According to rVV10, a sheet of HgPH3 in P21/m (3 layers) has a cleavage energy of 0.30 J/m².

According to PET-OMat-S+D3(BJ) (machine-learned potential), a sheet of HgPtCl6 in #12 (2 layers thick) has a cleavage energy of 0.26 J/m².

At the rVV10 level, a sheet of Sc2BiSbTe6 in #6 (1 ML) shows a cleavage energy of 0.47 J/m².

According to r2SCAN+D3(BJ), a sheet of YInI6 in #5 (3 layers thick) has a cleavage energy of 0.18 J/m².

At the r2SCAN+D3(BJ) level, a sheet of Sn4GeSe10 in #12 (1 ML) shows a cleavage energy of 0.30 J/m².

According to r2SCAN+D3(BJ), a sheet of PdSe6I2 in P-1 (4 layers) has a cleavage energy of 0.38 J/m².

At the rVV10 level, a sheet of HfZrSeTe3 in Cm (2 layers) shows a cleavage energy of 0.42 J/m².

According to optB88-vdW, a sheet of SbAt3 in #148 (3 layers thick) has a cleavage energy of 0.26 J/m².